{"compound": "(112) AlCuTe2 surface", "space_group": "#122", "method": "r2SCAN+rVV10", "remark": "may be polar", "E_surf [J m-2]": 0.62}
{"compound": "Fe13Pt3", "space_group": "Pm-3m", "system": "(211) surface", "method": "r2SCAN", "E_surf [J m-2]": 2.44}
{"compound": "(11-20) AlFe4Ge surface", "space_group": "#156", "method": "r2SCAN", "E_surf [J m-2]": 1.47}
{"compound": "NbNiAl", "space_group": "Imma", "system": "(103) surface", "method": "r2SCAN", "E_surf [J m-2]": 2.53}
{"compound": "(321) InCa surface", "space_group": "#221", "method": "r2SCAN", "remark": "perhaps lowered by a distortion", "E_surf [J m-2]": 0.73}
{"compound": "(10-1) C18S2F10 surface", "space_group": "#2", "method": "r2SCAN+D4", "E_surf [J m-2]": 0.09}
{"compound": "(11-2) Ag2SiS3 surface", "space_group": "#14", "method": "r2SCAN", "E_surf [J m-2]": 0.33}
{"compound": "(100) Ga2Fe6B surface", "space_group": "#225", "method": "r2SCAN", "E_surf [J m-2]": 1.85}